Compound, Symmetry, System, Theory, Remark, Result, measured
rhombohedral ZnNiAgLa, R3m, at the lattice parameters of LaRhNiZn, GGA-PBEsol, -, "density of states within about 0.2 eV of the Fermi level 0.600 states/eV per atom; mean Fermi velocity 4.314 10⁵ m/s; Drude plasma energy (mean over directions) 4.597 eV; Drude plasma energy (in the basal plane) 5.173 eV; Drude plasma energy (along c) 3.144 eV; resistivity times mean free path, ρλ (mean over directions) 12.53 10⁻¹⁶ Ω m²", -
cubic Cu2Mo, Fd-3m, -, HSE, -, density of states within about 0.2 eV of the Fermi level 0.638 states/eV per atom, -
monoclinic NiRh2CoLa2, C2/m, +1.6% [010] uniaxial strain, TM, -, density of states within about 0.2 eV of the Fermi level 0.768 states/eV per atom, -
tetragonal In2GeO, I-42d, -, GGA-PBEsol, -, density of states within about 0.2 eV of the Fermi level 0.109 states/eV per atom; shear modulus (Hill average) 16.63 GPa; Young's modulus (Hill average) 46.14 GPa; elastic constant C11 74.07 GPa; elastic constant C12 62.81 GPa; elastic constant C13 62.26 GPa, -
MoN, P63/mmc, at 6 GPa, r²SCAN, -, density of states within about 0.2 eV of the Fermi level 0.353 states/eV per atom, -
rhombohedral InGeTe2, R-3m, -1% [1-100] uniaxial strain, r²SCAN, -, "density of states within about 0.2 eV of the Fermi level 0.381 states/eV per atom; mean Fermi velocity 7.672 10⁵ m/s; energy relative to the unstrained cell 0.439 meV/atom; uniaxial stress, positive in tension -0.534 GPa", -
orthorhombic Al2ZrHf, Amm2, -, HSE, -, density of states within about 0.2 eV of the Fermi level 0.466 states/eV per atom; mean Fermi velocity 5.834 10⁵ m/s, -
tetragonal ZnAu2Ni, P4/mmm, -, vdW-DF-C09, -, density of states within about 0.2 eV of the Fermi level 0.382 states/eV per atom; mean Fermi velocity 5.145 10⁵ m/s, -
Pt3Rh, Pm-3m, at 6 GPa, vdW-DF-C09, -, density of states within about 0.2 eV of the Fermi level 1.766 states/eV per atom; mean Fermi velocity 3.226 10⁵ m/s, -
rhombohedral TiHfNS, R3m, -, optB88-vdW, -, "density of states within about 0.2 eV of the Fermi level 0.655 states/eV per atom; mean Fermi velocity 3.822 10⁵ m/s; Drude plasma energy (mean over directions) 4.813 eV; Drude plasma energy (in the basal plane) 4.737 eV; Drude plasma energy (along c) 4.960 eV; resistivity times mean free path, ρλ (mean over directions) 9.574 10⁻¹⁶ Ω m²", -
Ge2RuNbO6, R3, -, GGA-PBEsol, -, density of states within about 0.2 eV of the Fermi level 0.530 states/eV per atom; largest spin moment on one atom 0.000 μB, -
trigonal Rh2MgO6, P-31m, -, r²SCAN, -, density of states within about 0.2 eV of the Fermi level 0.875 states/eV per atom; shear modulus (Hill average) 67.69 GPa; Young's modulus (Hill average) 173.9 GPa; elastic constant C11 252.9 GPa; elastic constant C12 109.0 GPa; elastic constant C13 95.27 GPa, -
hexagonal AlYSi, P-6m2, -, LDA (VWN), -, density of states within about 0.2 eV of the Fermi level 0.176 states/eV per atom; mean Fermi velocity 4.142 10⁵ m/s, -
Heusler SnCo2Mn, -, "uniaxial strain ∥ [110]: +3%, transverse dimensions constant", OFR2, -, density of states within about 0.2 eV of the Fermi level 0.392 states/eV per atom; mean Fermi velocity 4.877 10⁵ m/s; spin polarisation near the Fermi level 58.61 %; largest spin moment on one atom 3.310 μB, "unstrained SnCo2Mn (L2_1, Fm-3m): ordered moment = 3.6 μB (for Mn)"
orthorhombic Au3Ba2Ge, Pmm2, -, r²SCAN, -, density of states within about 0.2 eV of the Fermi level 0.511 states/eV per atom; shear modulus (Hill average) 18.55 GPa; Young's modulus (Hill average) 49.66 GPa; Poisson's ratio (Hill average) 0.339; longitudinal speed of sound in a polycrystal 2.875 km/s; transverse speed of sound in a polycrystal 1.419 km/s, -
MnIrGa, I4mm, -, GGA-PBEsol, not the ground state, density of states within about 0.2 eV of the Fermi level 0.667 states/eV per atom; mean Fermi velocity 2.880 10⁵ m/s; spin polarisation near the Fermi level 56.37 %; shear modulus (Hill average) 104.6 GPa; Young's modulus (Hill average) 272.8 GPa; elastic constant C11 454.8 GPa, -